Crystal & Symmetry & Case & Functional & Remark & Result \\
\hline
W native oxide, modeled as a-WO₃ with 4.1 OH/nm² & - & reaction O-H* + Ru(cymene)(chd) → O-Ru(chd)(cymene·H)* (Ru(cymene)(chd) = (1,3-cyclohexadiene)(p-cymene)ruthenium), 1.46 nm² cell, gas at 10 Pa & transition-state theory on rev-vdW-DF2//r2SCAN+rVV10 & this method missed its lab check on sticking probabilities; a lower path may exist; one patch of a glass that a learned potential made & common logarithm of the rate coefficient for the reverse process (per second) at 250 °C -2.3 \\
Si & - & N–O complex (Nᵢ–Oᵢ), charge +1, Cs symmetry, local vibrational mode: the 3rd highest of 6 & r²SCAN & - & ν_harm(¹⁵N) − ν_harm(¹⁴N) for isotopic substitution of the defect N -1.4 cm^-1; harmonic ¹⁶O → ¹⁸O isotope shift for the defect O atom -32.5 cm^-1; harmonic frequency shift on substituting ³⁰Si for ²⁸Si at a neighboring site 1.74 Å from the defect N atom -2.4 cm^-1 \\
aqueous cleavage of the Si-O bond of Si(CH2SiH3)(OH)2-OSiH3 (a cluster model of a low-k film or a silane's monolayer) by water & - & 3 further explicit waters, in pure water, associative path & ωB97M-V/SMD//B3LYP-D4 & this method missed its lab check & reactant complex (RC) electronic energy relative to infinitely separated reactants -38.9 kJ/mol; electronic energy ΔE of transition state 1 (2 hydrogen transfers and Si–O bond formation) referenced to the free reactants 38.2 kJ/mol; E_el(adduct intermediate) − E_el(separated reactants) 34.2 kJ/mol; relative electronic energy of transition state 2 (Si-O scission and H transfer, separated reactants as zero) 42.1 kJ/mol; electronic energy of the post-reaction complex with respect to the separated reactants -24.4 kJ/mol \\
supported Cu_2 cluster on bare β-phase Si₃N₄(0001) & - & lowest form found, unreacted with the surface & HSE06+D3(BJ)//r2SCAN+rVV10 & the same calculation in r2SCAN+rVV10 missed its lab check; the surface is metastable, as it has a lower form & island binding energy per atom with respect to well-separated adatoms (> 0 if bound) 0.09 eV; ΔE for detaching one adatom to infinite separation on the surface 0.17 eV; cluster binding energy per atom with respect to atoms in vacuum (> 0 if bound) 3.30 eV \\
In₂O₃ in the amorphous phase & - & In atom (bonded to 6 O; to 5 O without the defect; 2.71 Å from the defect) at interstitial H (charge -1; as a hydroxyl; nearest metals In at 2.7 Å, In at 2.9 Å, In at 2.9 Å, In at 3.0 Å and In at 3.2 Å) & HSE06 on r2SCAN geometries & such values missed their lab check, which had only other elements; a learned potential made the glass; the structure isn't a minimum in HSE06; it may ionize in a larger cell; metals trap two of the electrons, and in HSE06 such forms are almost never as stable as charge +1; includes a lasting rearrangement of the glass & nuclear quadrupole interaction constant C_Q(¹¹⁵In) 155 MHz \\
Rh & Fm-3m & B step edge (close-packed, triangular microfacet) on the (111) face, unreconstructed, one layer high, from the vicinal (221) surface with terraces 7.7 Å wide & RPBE on rescaled PBEsol geometries & such dipoles came out smaller than the few measured ones & electric dipole moment of one repeat length of step (positive for work function change ΔΦ < 0) 0.182 D \\
an isolated pair of neutral Co and Mo atoms & - & lowest electronic state found, spin-unrestricted & scalar-relativistic r2SCAN & - & N↑ − N↓ at 0.6 Å separation 5; N↑ − N↓ at 0.7 Å separation 3; N↑ − N↓ at 0.8 Å separation 3; N↑ − N↓ at 0.9 Å separation 3; N↑ − N↓ at 1 Å separation 3; N↑ − N↓ at 1.1 Å separation 3 \\
SiO₂/Si₀.₇₅Ge₀.₂₅(110) strained to Si & - & Si dangling bond (backed by three Si, a centre of the Pb family) near the interface, 0.7 Å into the Si0.75Ge0.25 from interface 2, total charge +1, reaction: Si-H → bare Si + H in a nearby bond & HISS + transition-state theory with a kT/h prefactor & one path at one site in one model; may include a change elsewhere in the stack; the same calculation in HSE06 missed its lab check & base-10 logarithm of the reverse rate constant (s⁻¹) including zero-point energy at 125 °C 3.2; base-10 logarithm of the reverse rate constant (s⁻¹) including zero-point energy at 400 °C 7.4 \\
fluorinated α-Al2O3(0001), with 5.1 terminal F and 5.1 bridging F per nm² & - & - & r2SCAN ΔSCF on r2SCAN+rVV10 geometries & its lab check passed, but had no case like this & E_B(O 1s) (interior site ~6 Å deep, E_vac = 0, calibrated to one experimental line) 539.51 eV \\
HfO₂ in the polar orthorhombic phase (space group Pca2_1, No. 29) with uncompensated V_O on 1.56% of O sites & - & (111) film at +2% biaxial strain, Hf32O63 cell & r2SCAN+rVV10 & - & ECN(Hf) 6.6; mean interatomic distance from Hf to its bonded neighbors 2.140 Å; ECN(O) 3.4; mean interatomic distance from O to its bonded neighbors 2.140 Å \\
a-InGaZnO (In:Ga:Zn = 2:2:1) & - & Ga atom (bonded to 4 O; 3.80 Å from the defect) at interstitial H (charge +1; as a hydroxyl; nearest metals In at 2.6 Å, In at 2.8 Å, In at 2.9 Å, In at 3.0 Å and Ga at 3.1 Å) & r²SCAN & not checked against measurements; a learned potential made the glass; without the cell's charged background, about 0.2 eV higher per unit of positive charge; with the core hole its sign may differ & Ga 1s XPS binding energy shift (initial-state approximation) referenced to the mean of all Ga sites in the defect-free film 0.37 eV; ΔE_B(Ga 1s, initial state) with respect to the same site in the defect-free cell 0.07 eV \\
(2×2)-O/Ru(0001) (0.25 ML, hcp hollow) & - & surface Ru atom (bonded to 9 Ru, and to O and C of the adsorbate; 1.2 Å below the adsorbate-free surface's top heavy atom; one of 3 alike) beside intact adsorbed W(CO)6, coverage 0.99 per nm² & RPBE ΔSCF on r2SCAN+rVV10 geometries & its lab check passed, but had no case like this; at best metastable, as a reacted form is lower & Ru 3d5/2 BE (vs. E_F, one-point calibration to experiment) 279.87 eV; ruthenium 3d5/2 core-electron binding energy shift (ΔCEBE) from the same level in the substrate -0.12 eV \\
4H-SiC & - & Ni atom occupying a C lattice site (Ni_{C}), 4H polytype, quasi-cubic (k) C site, neutral, averaged over directions & r2SCAN + T-matrix and Boltzmann transport & this method missed its lab check; rough, as it's largely extrapolated to long waves & lattice thermal conductivity (LTC) with 1 × 10^21 defects/cm^3 at T = 300 K 39.1 W/(m K) \\
wurtzite GaN & P63mc & Mn on Ga's site, charge 0, spin 2, about C3v symmetry, nucleus: Ga with 4 N at 1.94 to 1.95 Å, 4.5 Å from the atom with the most spin, mean of 3 alike & r2SCAN on HSE06 geometries & the isotropic part lacks core polarization; in a test radical the isotropic part was over 25% off the all-electron value & A_iso(⁶⁹Ga) 0.31 MHz; ⁶⁹Ga anisotropic hyperfine parameter b (A∥ = a + 2b) 0.20 MHz \\
isolated system of one neutral tin atom and one neutral barium atom & - & lowest electronic state found, positive if the Ba end is positive & scalar-relativistic r2SCAN & - & dipole at 2.4 Å internuclear separation 8.14 D; dipole at 2.6 Å internuclear separation 6.92 D; dipole at 2.8 Å internuclear separation 8.07 D \\
wet-etch step in which H₂SO₄ in water breaks the Zr-O bond of the ZrO₂ cluster model Zr(OH)₃-OZr(OH)₃ & - & 3 further explicit waters, etchant at 1 mol/L, its parts already together, a path on which the metal first binds the new group & ωB97M-V/SMD//B3LYP-D4 & this method missed its lab check; includes the metal's uptake of water; the metal may hold too few waters; forms with a further bridge, which can be much lower, were left out & G_rel of the reactant complex (RC) at 25 °C, with the infinitely separated reactants set to zero -120.9 kJ/mol; ΔG_TS1 relative to the sum of the isolated reactants (Zr–O bond making, T = 25 °C) -95.7 kJ/mol; G_rel of the 1st intermediate (intact bond, new metal-bound group other than H2O, T = 25 °C, referenced to separated reactants) -161.5 kJ/mol; Gibbs free energy change at 25 °C from the separated reactants to the second intermediate, with the bond intact and a new non-water ligand on the metal center -126.1 kJ/mol; TS3 free energy vs. free reactants (Zr-O bond rupture, 25 °C) -110.5 kJ/mol; ΔG(separated reactants → product complex) at 25 °C -112.9 kJ/mol \\
CH₃CH₂CH₂CH₃ on the Si/Ti-terminated C54 TiSi₂(131) surface (a < b < c setting) & - & - & rev-vdW-DF2 & this method missed its lab check & adsorption energy (negative values indicate binding) -0.76 eV; formation energy with CH₄(g) and H₂(g) as reference states 1.20 eV \\
ZrO₂:(Y,F) in the polar Pca2₁ phase, 6.25% cation-site Y and 3.12% anion-site F & - & stress-free, one quasi-random Zr30Y2O62F2 cell & r2SCAN+rVV10 & - & direction-averaged clamped-strain static permittivity 24.4; ε_aa(0) at fixed strain, a being the long axis 20.8; static dielectric tensor component ε_22 at constant strain 25.9; static k value along the polar c axis at fixed strain 26.3 \\
gas-phase ion-pair formation e⁻ + RuMeF → RuF⁺ + CH3⁻ + e⁻ & - & - & CCSD(T)//ωB97X-D3(BJ) & not checked against measurements & thermochemical reaction threshold ΔE(0 K) 10.73 eV \\
tetragonal PbTiO₃:Ta (Ta_Ti at a head-to-tail 90° DW, wall plane (101)) & - & charge +1, defect at (0.5, 0.5, 0.5) of the non-polar parent's cell, one defect per 89 Å² of wall & PBEsol on r2SCAN+rVV10 geometries & not checked against measurements; a lower bound & total barrier to moving the same area of domain wall with no defect present 0.047 eV \\
a bilayer of α-In2Se3-type Ga2Se3 (fourfold side down) in AbBcA BcCaB stacking & - & sites lettered from the bottom, anions in capitals & HSE06 on r2SCAN+rVV10 geometries & not checked against measurements & valence band edge relative to the vacuum level above the top surface (at 0.32 of the distance from Γ to M) -6.627 eV; contribution of layer 1 from the bottom to the valence band maximum 0.00 %; contribution of layer 2 from the bottom to the valence band maximum 100 %; zone-center conduction-band minimum (CBM) measured from the upper-surface vacuum level -6.023 eV; layer-projected weight of the conduction band minimum (CBM) on layer 1 from the bottom 96 %; layer-projected weight of the conduction band minimum (CBM) on layer 2 from the bottom 4 % \\
gas-phase protolysis Nb((CH3)3CN)(N(CH3)2)3 + HCOOH → Nb((CH3)3CN)(N(CH3)2)2(HCOO) + HN(CH3)2 & - & - & PBE0-D3(BJ)//ωB97X-D3(BJ) & the same calculation in ωB97M-V missed its lab check on transition metals' reaction enthalpies & ΔH_r(T = 298 K) -79.7 kJ/mol \\
gas-phase reaction BCl3(OMe2) → BCl3 + Me2O & - & - & CCSD(T)//PBE0-D3(BJ) & - & bond strength as the dissociation enthalpy at T = 298 K 56.5 kJ/mol \\
the reaction Hf(Cp)* + H* → Hf* + CpH* on Si-terminated HfSi(210) (axes b < c < a) & - & - & rev-vdW-DF2 & this method missed its lab check; only an estimate, as no saddle converged & ΔE‡ from the separately adsorbed reactants 2.84 eV \\